| Compound | Case | Functional | Remark | Result |
|---|---|---|---|---|
| clean TiN (100) facet | reaction [C2H5O]* + Ru(dmbd)(CO)3 → [C2H5O]Ru(dmbd)(CO)2* + CO (Ru(dmbd)(CO)3 = tricarbonyl(2,3-dimethylbutadiene)ruthenium) at a full inhibitor layer of ethanol (bound by EtOH → C2H5O* + ½ H2; 6.7 per nm²), less one molecule per cell,, 1.78 nm² slab cell, gas phase at 10 Pa | transition-state theory on r2SCAN+rVV10 | not checked against measurements; a higher saddle may lie on the way; an unconfirmed saddle; its electronic state is in doubt; with estimated vibrations | log10 of the net rate per site in s⁻¹, ignoring competing reactions (150 °C) -27.4; log10 of the net rate per site in s⁻¹, ignoring competing reactions (250 °C) -22.8; log10 of the net rate per site in s⁻¹, ignoring competing reactions (350 °C) -19.7 |
| hydrogen interstitial near the heterointerface of an amorphous HfO2 film on amorphous InGa3Zn2O8 | within amorphous InGa3Zn2O8, 0.6 Å off interface 2, attached to 1 O in charge state q = +1, to 1 Ga and 1 Hf in charge state q = -1 | HSE06 | one site in one model; a metastable level; this method missed its lab check; includes rebonding | vertical level above valence band of amorphous InGa3Zn2O8 (charge 0 to -1) 2.56 eV; relaxation energy after the vertical transition (charge 0 to -1) 1.47 eV; mass-weighted displacement ΔQ between the charge states (0/-1) 7.2 amu^½ Å |
| the Σ39 (111) twist grain boundary in fcc Ir | - | LAK + Landauer transport | the same calculation in r2SCAN missed its lab check | specific resistance 0.443 fΩ m²; mean electron reflection probability 45.2 %; Landauer conductance per area 1.019 ×10¹⁵ S/m² |
| the product complex of the gas-phase ligand exchange MoF6 + AlI3 → MoF5I + AlFI2 | singlet | PW6B95-D3(BJ)//ωB97X-D3(BJ) | not checked against measurements | enthalpy at 298 K relative to the separated reactants -86.7 kJ/mol |